1. cubic Sc-Ir-Co-Sn compound ScIrCoSn (F$\bar{4}$3m), (110) slab, 4.4 Å thick film: r2SCAN meta-GGA spin polarisation near the Fermi level -1.78 %, largest spin moment on one atom 1.457 μB